A Xe atom (bonded to Mo of the surface) of reacted XeF2 (split into Xe (on Mo) and 2 × F (on Mo)) on clean Mo(110) (adsorption density 0.89 nm⁻²) was studied in RPBE ΔSCF on r²SCAN+rVV10 geometries (remark: its lab check passed, but had no case like this; other products may be lower), where its core-level Xe 3d5/2 binding energy (from the Fermi level, calibrated to one measured line) equals 670.60 eV.
An O atom (bonded to 1 In, 1 Ga and 2 Zn; 2.91 Å from the defect) at an O vacancy holding one H (charge +1; as H on metal; the missing O was bonded to 3 In and 1 Ga; nearest metals Ga at 1.7 Å, In at 2.3 Å, In at 2.6 Å, In at 2.7 Å and In at 3.3 Å) in In-Ga-Zn oxide (amorphous, 3:1:1 metal atomic ratio) was studied in r2SCAN (remark: such values missed their lab check; a learned potential made the glass; the sign means little, as η is near 1), where its quadrupole coupling C_Q of ¹⁷O equals -1.99 MHz and its field-gradient asymmetry η equals 0.91.
Within r²SCAN+rVV10, Ag at the coincidence interface of Cu(111) with two sheets of graphene (one solute atom per 0.66 nm², matched at 12:13 surface cells, rotated by 16.1°, graphene strained by -1.5% and -1.5%) (remark: not checked against measurements; an idealized interface, with no sites tried inside the graphene) is found to have a free-surface segregation energy from a substitutional site in bulk Cu (negative if bound) (solute on the graphene fracture surface) of 2.31 eV.
tetragonal (P42/nmc) ZrO2 with La on 6.25% of the cation sites and compensating vacancies on 1.56% of the O sites (stress-free, one quasi-random Zr30La2O63 cell) was studied in HSE06 (remark: the same calculation in r2SCAN+rVV10 missed its lab check; the tetragonal cell is distorted, and is tetragonal only on average), where its mean static permittivity (at fixed strain) equals 64.2, its lowest principal static permittivity (at fixed strain) equals 21.0, its middle principal static permittivity (at fixed strain) equals 60.0 and its highest principal static permittivity (at fixed strain) equals 111.7.
the conversion of aqueous [Ni(H₂O)₆]²⁺ to [Ni(C₆H₅O₃)(H₂O)₄]⁺ with uptake of one C₆H₅O₃⁻ and loss of 2 H₂O (ligand, in any protonation state: maltolate) was studied in r²SCAN-D4/SMD//B3LYP-D4 with no outer waters (remark: the same calculation in ωB97M-V/SMD missed its lab check; the method's mean absolute error on like measurements is 8.8 log units), where its log10 of the binding constant at 25 °C equals 16.2.
A complex of a substitutional Al impurity at the Hf site and H in an interstitial position in monoclinic hafnium dioxide (charge -1, spin 1/2, about C1 symmetry, nucleus: Hf with 7 O at 2.06 to 2.28 Å, 3.27 Å from the atom with the most spin) was studied in r²SCAN on HSE06 geometries (remark: hardly checked against measurements for such a metal; this charge is never the stable one; the orbital term is left out, and may be large; the isotropic part lacks core polarization), where its isotropic ¹⁷⁷Hf hyperfine coupling a equals -14.1 MHz and its axial ¹⁷⁷Hf hyperfine coupling b (A∥ = a + 2b) equals 2.22 MHz.
An O atom (in C5H7O2, which has no bond to the surface; bonded to C; accepting 3 H bonds from N; one of 2 alike) of reacted acetylacetone (enol) (split into C5H7O2 (with no bond to the surface) and H (on N)) on β-Si3N4(0001) with 6.0 NH2 and 6.0 NH per nm² (coverage 0.67 per nm²) was studied in PBEsol ΔSCF on r²SCAN+rVV10 geometries (remark: not checked against measurements; other products may be lower), where its core-level O 1s binding-energy shift (relative to O bonded to C in gaseous Hacac) equals -2.61 eV.
Within r²SCAN + Boltzmann transport with a constant relaxation time, antiperovskite Sc₃SnC (r2SCAN-optimized geometry) (remark: this method missed its lab check on Hall coefficients for a constant mean free path) is found to have an ordinary weak-field Hall coefficient at 295 K (negative if electron-like) of -4.13 ×10⁻¹⁰ m³/C.